{"compound": "Ga2SiO5", "space_group": "P21/m", "method": "DFT-r2SCAN", "net magnetic moment μ [μ_B/atom]": 0.00}
{"compound": "LaBaSbO5", "space_group": "P21", "method": "DFT-r2SCAN", "ρ [g/cm³]": 6.51, "formation energy ΔEcp relative to the most competing phases [meV per atom]": 18, "cohesive energy [eV atom⁻¹]": 5.59}
{"compound": "ZnBaSb2O5", "space_group": "Pbcm", "method": "DFT-r2SCAN", "computed direct gap Eg^dir [eV]": 2.71}
{"compound": "Fe4Ge3", "space_group": "C2/m", "method": "DFT-r2SCAN", "ρ [g/cm³]": 7.83, "formation energy ΔEcp relative to the most competing phases [meV per atom]": 140, "cohesive energy [eV atom⁻¹]": 4.25, "DOS at EF [per eV per atom]": 0.37}
{"compound": "Ti2Sn", "space_group": "P63/mmc", "method": "the RPA on formation and cohesion (on r2SCAN's orbitals)", "cohesive energy in the random-phase approximation [eV atom⁻¹]": 4.57}
{"compound": "Sc2SrBa2O6(001)", "space_group": "I4/mmm", "method": "DFT-r2SCAN", "surface energy σ [J m-2]": 0.55}
{"compound": "CuCo2Ge3", "space_group": "C2/m", "method": "DFT-r2SCAN", "remark": "the magnetic order is undecided", "maximum local magnetic moment [μ_B]": 0.62, "magnetization [T]": 0.12, "unsigned degree of spin polarisation at EF [%]": 3, "ferromagnetic stabilization energy relative to the lowest competing magnetic order [meV per magnetic atom]": 0.0}
{"compound": "FeSi3", "space_group": "Cmce", "method": "DFT-r2SCAN", "remark": "the magnetic order is undecided", "maximum local magnetic moment [μ_B]": 1.21, "magnetization [T]": 0.00, "unsigned degree of spin polarisation at EF [%]": 0.00, "ferromagnetic stabilization energy relative to the lowest competing magnetic order [meV per magnetic atom]": -3}
{"compound": "epsilon-ferric oxide", "method": "r2SCAN+U", "energy gain of noncollinear order over the lowest collinear state [meV per magnetic atom]": 1.5, "energy lowering due to spin noncollinearity with the structure frozen [meV per magnetic atom]": 0.9, "noncoplanar stabilization energy relative to the most stable coplanar or collinear spin configuration [meV per magnetic atom]": 0.0, "stabilization energy of the most stable spin configuration found, collinear or not, relative to the trial's own configuration [meV per magnetic atom]": 1.5, "angle between the closest noncollinear magnetic moments [°]": 16, "net magnetic moment per magnetic atom with unconstrained spin directions [μ_B]": 0.27}
{"compound": "Al7Cr4Nb", "space_group": "P4/mmm", "system": "double counting: fixed, bands: pbesol, kelvin: 600", "method": "PBEsol+DMFT at 600 K with a fixed double counting, paramagnetic", "Eg (DMFT, paramagnetic) [eV]": 0.0, "largest long-lived local moment along one axis in paramagnetic DMFT [μ_B]": 2.91, "largest equal-time local moment along one axis in DMFT [μ_B]": 3.30}
{"compound": "Pd12Co3Ti4Sc", "space_group": "P4mm", "method": "DFT-r2SCAN", "volume per atom [A^3/atom]": 14.3}
{"compound": "Mn3CoP3", "space_group": "C2/m", "method": "r2SCAN+rVV10", "ρ [g/cm³]": 5.94, "formation energy ΔEcp relative to the most competing phases [meV per atom]": 41, "cohesive energy [eV atom⁻¹]": 4.30, "DOS at EF [per eV per atom]": 0.39}
{"compound": "PdZnBa2O4", "space_group": "C2/c", "method": "G0W0 from r2SCAN", "computed minimum direct gap minus fundamental gap from G0W0, excluding exciton binding [eV]": 0.07}
{"compound": "Mo3VLi2N6", "space_group": "P63/mcm", "system": "element: N, hole: whole", "method": "r2SCAN, with a whole hole", "full-core-hole (FCH) N 1s photoabsorption cross section at the lowest-energy peak [Mb]": 2.332}
{"compound": "BeCo2Ti", "space_group": "Fm-3m", "method": "DFT-r2SCAN", "formation energy from the elements [eV atom⁻¹]": -0.35}
{"compound": "WPt", "space_group": "Pmma", "method": "DFT-r2SCAN", "volume per atom [A^3/atom]": 15.2}
{"compound": "GaInNi2O5", "space_group": "C2/m", "method": "r2SCAN+U", "computed bandgap [eV]": 1.53}
{"compound": "GaMn3Cs3AsF9", "space_group": "P2", "method": "DFT-r2SCAN", "volume per atom [A^3/atom]": 17.0}
{"compound": "Al8Fe5", "space_group": "P4/mmm", "method": "DFT-r2SCAN", "ρ [g/cm³]": 4.32, "cohesive energy [eV atom⁻¹]": 4.15, "DOS at EF [per eV per atom]": 0.174}
{"compound": "B21C2", "space_group": "C2/m", "method": "DFT-r2SCAN", "ρ [g/cm³]": 2.48, "formation energy ΔEcp relative to the most competing phases [meV per atom]": -3, "cohesive energy [eV atom⁻¹]": 6.38}
{"compound": "FeCu6SbO8", "space_group": "C2/m", "method": "r2SCAN+U", "B0 [GPa]": 121}
{"compound": "TiMnN2(10-1)", "space_group": "P2/c", "method": "DFT-r2SCAN", "E_vac − EF [eV]": 3.40}
{"compound": "zavaritskite (bismuth oxyfluoride)", "method": "DFT-HSE06", "B (HSE06) [GPa]": 123, "HSE06 shear modulus G [GPa]": 43, "HSE06 Young's modulus [GPa]": 115}
{"compound": "Mn7Ca6NaTe14", "space_group": "P-3", "system": "double counting: fixed, bands: r2scan, kelvin: 600", "method": "r2SCAN+DMFT at 600 K with no U on the anions and a fixed double counting, paramagnetic", "Eg (DMFT, paramagnetic) [eV]": 0.0, "largest long-lived local moment along one axis in paramagnetic DMFT [μ_B]": 4.40, "largest equal-time local moment along one axis in DMFT [μ_B]": 4.46}
{"compound": "GaMn2Zn2BiTe4", "space_group": "R3m", "method": "r2SCAN+rVV10", "ρ [g/cm³]": 5.72, "formation energy ΔEcp relative to the most competing phases [meV per atom]": 45, "cohesive energy [eV atom⁻¹]": 2.99}
{"compound": "BaLaCoRuO6", "space_group": "P-1", "method": "r2SCAN+U", "shear modulus μ [GPa]": 41, "Young's modulus of elasticity [GPa]": 112}
{"compound": "In3ScS6", "space_group": "P3m1", "method": "r2SCAN+rVV10", "formation energy from the elements [eV atom⁻¹]": -1.12}
{"compound": "Cs8TeSe3", "space_group": "Pm-3m", "method": "DFT-HSE06", "computed bandgap [eV]": 2.59}
{"compound": "K2CuO2", "space_group": "Immm", "method": "DFT-HSE06", "computed direct gap Eg^dir [eV]": 3.31, "ρ [g/cm³]": 3.73, "formation energy ΔEcp relative to the most competing phases [meV per atom]": 65}
{"compound": "Cu3LaSr2O6", "space_group": "Pmma", "method": "DFT-HSE06", "net magnetic moment μ [μ_B/atom]": 0.00}
{"compound": "FePSe", "space_group": "P21/c", "method": "DFT-r2SCAN", "B0 [GPa]": 147}
{"compound": "TiPt3Rb2I6Cl6", "space_group": "P-1", "method": "DFT-r2SCAN", "ρ [g/cm³]": 4.98, "formation energy ΔEcp relative to the most competing phases [meV per atom]": 51, "cohesive energy [eV atom⁻¹]": 3.25}